Calculated properties

MgNb2Ir2 (P4/mbm), (100) surface, 3.8 Å film; PBEsol; density of states within about 0.2 eV of the Fermi level 1.461 states/eV per atom
GaIn<sub>2</sub>Mg<sub>3</sub>(010) slab (Cmmm), 20.4 Å film; HSEsol; density of states within about 0.2 eV of the Fermi level 0.358 states/eV per atom
AlTi<sub>5</sub>Zn<sub>2</sub>(100) slab (I4/mmm), 9.9 Å film; WC; density of states within about 0.2 eV of the Fermi level 1.238 states/eV per atom
MgIr2Sn2 (P-3m1), (10-10) surface, 11.6 Å film; TM; density of states within about 0.2 eV of the Fermi level 0.480 states/eV per atom
CoFe<sub>2</sub>Ni(11-20) slab (R3m), 6.2 Å film; HSE06 (remark: doubtful: the cells may differ in a second way, such as a distortion that only some of them made, so their differences needn't come from the stated change); density of states within about 0.2 eV of the Fermi level 0.169 states/eV per atom; spin polarisation near the Fermi level 34.65 %
CaYPt2 (P4/mmm), (110) surface, 4.9 Å film; vdW-DF-C09; density of states within about 0.2 eV of the Fermi level 0.487 states/eV per atom
S<sub>5</sub>Sc<sub>6</sub>(110) slab (C2/m), 10.3 Å film; HSE06; density of states within about 0.2 eV of the Fermi level 0.406 states/eV per atom
CaMgAuAl (C2/m), (100) surface, 10.3 Å film; TASK (remark: doubtful); density of states within about 0.2 eV of the Fermi level 0.301 states/eV per atom
HfNbSnTi(110) slab (P4mm), 12.3 Å film; r2SCAN; density of states within about 0.2 eV of the Fermi level 0.921 states/eV per atom
SrRhZn (P4/nmm), (100) surface, 6.7 Å film; AM05; density of states within about 0.2 eV of the Fermi level 0.376 states/eV per atom
Co<sub>4</sub>FeGe (C2/m); PBEsol; density of states within about 0.2 eV of the Fermi level 1.020 states/eV per atom; spin polarisation near the Fermi level -50.93 %; shear modulus (Hill average) 82.13 GPa; Young's modulus (Hill average) 218.9 GPa; largest spin moment on one atom 2.338 μB; Poisson's ratio (Hill average) 0.333
AuFeLa<sub>3</sub> (C2/m); WC; density of states within about 0.2 eV of the Fermi level 1.297 states/eV per atom; spin polarisation near the Fermi level -16.89 %; largest spin moment on one atom 1.841 μB
Mo<sub>4</sub>Ta<sub>2</sub>TiW<sub>2</sub>(100) slab (C2/m), 6.4 Å film; r2SCAN; density of states within about 0.2 eV of the Fermi level 0.788 states/eV per atom
GeIr<sub>6</sub>Zn<sub>5</sub>(010) slab (Cmmm), 12.7 Å film; r²SCAN+SOC; density of states within about 0.2 eV of the Fermi level 0.566 states/eV per atom
AlMnRuTi (F-43m); PBEsol; density of states within about 0.2 eV of the Fermi level 1.009 states/eV per atom; mean Fermi velocity 1.735 10⁵ m/s; spin polarisation near the Fermi level -91.05 %; shear modulus (Hill average) 88.86 GPa; Young's modulus (Hill average) 231.2 GPa; elastic constant C11 276.2 GPa
CaGe<sub>2</sub>PtZn (I-4m2); BEEF-vdW; density of states within about 0.2 eV of the Fermi level 0.336 states/eV per atom
tetragonal Heusler FeRh<sub>2</sub>Sn(100) slab, 4.1 Å film; HSE06; density of states within about 0.2 eV of the Fermi level 0.503 states/eV per atom; spin polarisation near the Fermi level -20.16 %; largest spin moment on one atom 3.698 μB
PdBr3 (C2/m), sheet, 2 layers; HSE06+D3(BJ) (remark: doubtful: the cells may differ in a second way, such as a distortion that only some of them made, so their differences needn't come from the stated change); density of states within about 0.2 eV of the Fermi level 0.556 states/eV per atom
AgAuMn (I4mm); LDA; density of states within about 0.2 eV of the Fermi level 0.343 states/eV per atom; mean Fermi velocity 7.296 10⁵ m/s; spin polarisation near the Fermi level -12.65 %; largest spin moment on one atom 3.865 μB
Ca<sub>2</sub>Pd<sub>6</sub>Si(0001) slab (R-3m), 5.0 Å film; mBEEF; density of states within about 0.2 eV of the Fermi level 0.234 states/eV per atom
Sc3Mo4 (I4/mmm), (100) surface, 6.3 Å film; HSE06; density of states within about 0.2 eV of the Fermi level 0.974 states/eV per atom
Bi<sub>2</sub>HfP<sub>2</sub>Ti<sub>3</sub>(11-20) slab (P3m1), 3.7 Å film; HSE06; density of states within about 0.2 eV of the Fermi level 0.417 states/eV per atom
MoRh(110) slab (P4/mmm), 7.7 Å film; PBEsol; density of states within about 0.2 eV of the Fermi level 1.093 states/eV per atom
Au6Ag2Ge (Cmmm); r²SCAN+SOC; density of states within about 0.2 eV of the Fermi level 0.319 states/eV per atom